Crystal & Case & Functional & Remark & Result \\
\hline
amorphous In-Ga mixed oxide with a molar In-to-Ga ratio of 2:1 & O atom (bonded to 3 In and 1 Ga; 2.39 Å from the defect) at interstitial H (charge -1; as H on metal; nearest metals In at 1.8 Å, In at 2.0 Å, In at 2.1 Å, Ga at 3.2 Å and In at 3.5 Å) & LAK on r²SCAN geometries & such values missed their lab check; a learned potential made the glass; usually not the lowest form at this charge & ¹⁷O quadrupole coupling C_Q (eQV_zz/h) -2.42 MHz \\
amorphous oxide with a metal composition of In:Ga:Zn = 3:2:1 & O atom (bonded to 2 In and 2 Ga; 3.32 Å from the defect) at an O vacancy holding one H (charge +1; as H on metal; the missing O was bonded to 1 In, 1 Ga and 1 Zn; nearest metals Ga at 1.8 Å, In at 2.1 Å, Zn at 2.3 Å, Ga at 3.1 Å and In at 3.7 Å) & r2SCAN & such values missed their lab check; a learned potential made the glass & ¹⁷O quadrupole coupling C_Q (eQV_zz/h) 3.11 MHz; quadrupolar asymmetry parameter ηQ 0.81 \\
amorphous oxide with a metal composition of In:Ga:Zn = 1:3:2 & O atom (bonded to 2 Ga and 1 Zn; 2.89 Å from the defect) at an O vacancy with one H 3.8 Å away (charge -1; as H on metal; the missing O was bonded to 3 Ga; the metals nearest to the vacant site are Ga at 1.4 Å, In at 2.1 Å, Zn at 2.4 Å, Ga at 3.3 Å and Ga at 3.4 Å) & HSE06 on r²SCAN geometries & such values missed their lab check; a learned potential made the glass; metals trap two of the electrons, and in HSE06 such forms are almost never as stable as charge +1 & ¹⁷O quadrupole coupling C_Q (eQV_zz/h) 5.38 MHz \\
amorphous In-Ga mixed oxide with a molar In-to-Ga ratio of 1:5 & O atom (bonded to 1 In and 3 Ga; to 1 In and 2 Ga without the defect; 3.06 Å from the defect) at an O vacancy (charge +2; the missing O was bonded to 3 Ga; nearest metals Ga at 2.1 Å, Ga at 2.3 Å, Ga at 2.7 Å, Ga at 2.7 Å and Ga at 3.8 Å) & LAK on r²SCAN geometries & such values missed their lab check; a learned potential made the glass; the sign means little, as η is near 1 & ¹⁷O quadrupole coupling C_Q (eQV_zz/h) -2.15 MHz \\
amorphous InGaZnO4 cooled from the melt at 3 K/ps & O atom (bonded to 2 In, 1 Ga and 1 Zn; 3.84 Å from the defect) at an O vacancy holding one H (charge -1; as H on metal; the missing O was bonded to 1 In, 1 Ga and 2 Zn; nearest metals Zn at 1.3 Å, Ga at 1.9 Å, Zn at 1.9 Å, In at 2.6 Å and Ga at 3.2 Å) & LAK on r²SCAN geometries & such values missed their lab check; a learned potential made the glass; it may ionize in a larger cell; metals trap two of the electrons, and in HSE06 such forms are almost never as stable as charge +1 & ¹⁷O quadrupole coupling C_Q (eQV_zz/h) -2.13 MHz \\
amorphous In-Ga mixed oxide with a molar In-to-Ga ratio of 1:2 & O atom (bonded to 3 Ga; 3.21 Å from the defect) at an O vacancy (charge +2; the missing O was bonded to 1 In and 2 Ga; nearest metals Ga at 2.4 Å, In at 2.5 Å, Ga at 2.5 Å, In at 3.1 Å and Ga at 3.6 Å) & HSE06 on r²SCAN geometries & such values missed their lab check; a learned potential made the glass; includes a lasting rearrangement of the glass & ¹⁷O quadrupole coupling C_Q (eQV_zz/h) 5.32 MHz \\
amorphous oxide with a metal composition of In:Ga:Zn = 2:3:1 & O atom (bonded to 2 In and 2 Ga at 1.93 to 2.26 Å), pristine structure from quench run 5 & LAK on r²SCAN geometries & such values missed their lab check; a learned potential made the glass & ¹⁷O quadrupole coupling C_Q (eQV_zz/h) 2.32 MHz \\
amorphous oxide with a metal composition of In:Ga:Zn = 2:1:1 & O atom (bonded to 2 In, 1 Ga and 1 Zn; 3.73 Å from the defect) at an O vacancy (charge +2; the missing O was bonded to 1 In, 2 Ga and 1 Zn; nearest metals In at 1.9 Å, Ga at 2.2 Å, Zn at 2.2 Å, Ga at 2.3 Å and Zn at 2.9 Å) & r2SCAN & such values missed their lab check; a learned potential made the glass & ¹⁷O quadrupole coupling C_Q (eQV_zz/h) 2.07 MHz; quadrupolar asymmetry parameter ηQ 0.54 \\
amorphous In-Zn mixed oxide with a molar In-to-Zn ratio of 1:3 & O atom (bonded to 1 In and 3 Zn; 3.34 Å from the defect) at an O vacancy with one H 2.1 Å away (charge -1; as H on metal; the missing O was bonded to 2 In and 2 Zn; the metals nearest to the vacant site are Zn at 1.7 Å, In at 2.0 Å, Zn at 2.3 Å, In at 2.6 Å and Zn at 2.6 Å) & LAK on r²SCAN geometries & such values missed their lab check; a learned potential made the glass; it may ionize in a larger cell; metals trap two of the electrons, and in HSE06 such forms are almost never as stable as charge +1 & ¹⁷O quadrupole coupling C_Q (eQV_zz/h) 2.41 MHz \\
Ga2O3 in the amorphous state & O atom (bonded to 3 Ga; 2.29 Å from the defect) at interstitial H (charge -1; as a hydroxyl; nearest metals Ga at 2.4 Å, Ga at 2.5 Å, Ga at 2.8 Å, Ga at 3.0 Å and Ga at 3.0 Å) & HSE06 on r²SCAN geometries & such values missed their lab check; a learned potential made the glass; metals trap two of the electrons; includes a lasting rearrangement of the glass & ¹⁷O quadrupole coupling C_Q (eQV_zz/h) 5.99 MHz \\
amorphous oxide with a metal composition of In:Ga:Zn = 4:1:1 & O atom (bonded to 4 In and 1 Ga at 2.09 to 2.54 Å), pristine structure from quench run 5 & LAK on r²SCAN geometries & such values missed their lab check; a learned potential made the glass & ¹⁷O quadrupole coupling C_Q (eQV_zz/h) -2.03 MHz \\
amorphous In-Zn mixed oxide with a molar In-to-Zn ratio of 2:1 & O atom (bonded to 3 In and 1 Zn; 2.77 Å from the defect) at an O vacancy (charge +2; the missing O was bonded to 4 In; nearest metals In at 2.4 Å, In at 2.5 Å, In at 2.5 Å, In at 2.7 Å and Zn at 3.5 Å) & LAK on r²SCAN geometries & such values missed their lab check; a learned potential made the glass & ¹⁷O quadrupole coupling C_Q (eQV_zz/h) -3.00 MHz \\
amorphous Ga-Zn mixed oxide with a molar Ga-to-Zn ratio of 1:2 & O atom (bonded to 2 Ga and 1 Zn at 1.83 to 1.98 Å), pristine structure from quench run 4 & LAK on r²SCAN geometries & such values missed their lab check; a learned potential made the glass & ¹⁷O quadrupole coupling C_Q (eQV_zz/h) 5.35 MHz \\
amorphous In-Ga-Zn oxide (In:Ga:Zn = 1:1:4) & O atom (bonded to 2 In and 2 Zn; 3.14 Å from the defect) at interstitial H (charge -1; as H on metal; nearest metals Zn at 1.6 Å, Zn at 1.7 Å, In at 2.9 Å, In at 2.9 Å and Zn at 3.0 Å) & LAK on r²SCAN geometries & such values missed their lab check; a learned potential made the glass; usually not the lowest form at this charge & ¹⁷O quadrupole coupling C_Q (eQV_zz/h) 3.19 MHz \\
amorphous oxide with a metal composition of In:Ga:Zn = 3:1:1 & O atom (bonded to 3 In and 1 Zn; 3.34 Å from the defect) at an O vacancy (charge 0; the missing O was bonded to 2 In and 2 Zn; nearest metals Zn at 1.6 Å, Zn at 1.8 Å, In at 1.8 Å, In at 2.5 Å and Zn at 3.7 Å) & HSE06 on r²SCAN geometries & such values missed their lab check; a learned potential made the glass; the sign means little, as η is near 1 & ¹⁷O quadrupole coupling C_Q (eQV_zz/h) 1.50 MHz \\
amorphous oxide with a metal composition of In:Ga:Zn = 5:1:6 & O atom (neighbours In at 2.03 Å (which has 5 O), In at 2.06 Å (5 O), In at 2.10 Å (5 O); 2.82 Å from the defect) at an O vacancy holding one H (charge +1; as H on metal; the missing O was bonded to 3 In; nearest metals In at 2.1 Å, In at 2.3 Å, In at 2.5 Å, Zn at 3.4 Å and In at 3.5 Å) & LAK on r²SCAN geometries & such values missed their lab check; a learned potential made the glass & ¹⁷O quadrupole coupling C_Q (eQV_zz/h) 5.53 MHz; quadrupolar asymmetry parameter ηQ 0.32 \\
amorphous Ga-Zn mixed oxide with a molar Ga-to-Zn ratio of 1:5 & O atom (bonded to 1 Ga and 3 Zn; 3.01 Å from the defect) at an O vacancy (charge +2; the missing O was bonded to 1 Ga and 2 Zn; nearest metals Zn at 2.2 Å, Zn at 2.3 Å, Ga at 2.7 Å, Ga at 3.1 Å and Zn at 3.3 Å) & HSE06 on r²SCAN geometries & such values missed their lab check; a learned potential made the glass; includes a lasting rearrangement of the glass & ¹⁷O quadrupole coupling C_Q (eQV_zz/h) -2.04 MHz \\
In2O3 in the amorphous state & O atom (bonded to 3 In; to 4 In without the defect; 3.58 Å from the defect) at interstitial H (charge -1; as a hydroxyl; nearest metals In at 2.3 Å, In at 2.7 Å, In at 2.7 Å, In at 2.8 Å and In at 3.1 Å) & HSE06 on r²SCAN geometries & such values missed their lab check; a learned potential made the glass; it may ionize in a larger cell; metals trap two of the electrons, and in HSE06 such forms are almost never as stable as charge +1; includes a lasting rearrangement of the glass; the sign means little, as η is near 1 & ¹⁷O quadrupole coupling C_Q (eQV_zz/h) 4.81 MHz \\
amorphous In-Zn oxide (In:Zn = 1:2) & O atom (bonded to 2 In and 2 Zn at 2.06 to 2.13 Å), defect-free, quenched sample 6 & LAK on r²SCAN geometries & such values missed their lab check; a learned potential made the glass & ¹⁷O quadrupole coupling C_Q (eQV_zz/h) 1.58 MHz \\
amorphous In-Ga oxide (In:Ga = 1:1) & O atom (bonded to 3 In; to 4 In without the defect; 1.53 Å from the defect) at an O vacancy holding one H (charge -1; as H on metal; the missing O was bonded to 3 In and 1 Ga; nearest metals Ga at 1.9 Å, In at 2.4 Å, In at 2.6 Å, In at 2.7 Å and In at 3.1 Å) & LAK on r²SCAN geometries & such values missed their lab check; a learned potential made the glass; it may ionize in a larger cell; metals trap two of the electrons, and in HSE06 such forms are almost never as stable as charge +1; includes a lasting rearrangement of the glass & ¹⁷O quadrupole coupling C_Q (eQV_zz/h) 4.57 MHz \\
amorphous oxide with a metal composition of In:Ga:Zn = 1:2:1 & O atom (bonded to 2 Ga and 1 Zn at 1.82 to 1.93 Å) (the lower in coupling of 2 such), pristine structure from quench run 7 & r²SCAN with semicore states & such values missed their lab check; a learned potential made the glass & ¹⁷O quadrupole coupling C_Q (eQV_zz/h) 4.81 MHz \\
amorphous oxide with a metal composition of In:Ga:Zn = 1:4:1 & O atom (bonded to 1 In and 2 Zn at 1.91 to 1.99 Å), pristine structure from quench run 3 & LAK on r²SCAN geometries & such values missed their lab check; a learned potential made the glass & ¹⁷O quadrupole coupling C_Q (eQV_zz/h) 5.31 MHz \\
amorphous In-Ga-Zn oxide (In:Ga:Zn = 2:1:2) & O atom (bonded to 1 In, 1 Ga and 2 Zn at 1.91 to 2.19 Å), defect-free, quenched sample 6 & r²SCAN with semicore states & such values missed their lab check; a learned potential made the glass & ¹⁷O quadrupole coupling C_Q (eQV_zz/h) 2.01 MHz \\
amorphous oxide with a metal composition of In:Ga:Zn = 2:1:3 & O atom (bonded to 2 In, 1 Ga and 1 Zn; 2.72 Å from the defect) at an O vacancy holding one H (charge -1; as H on metal; the missing O was bonded to 2 In and 2 Zn; nearest metals In at 2.2 Å, In at 2.3 Å, Zn at 2.4 Å, Ga at 2.9 Å and Zn at 3.0 Å) & LAK on r²SCAN geometries & such values missed their lab check; a learned potential made the glass; it may ionize in a larger cell; metals trap two of the electrons, and in HSE06 such forms are almost never as stable as charge +1 & ¹⁷O quadrupole coupling C_Q (eQV_zz/h) -2.69 MHz \\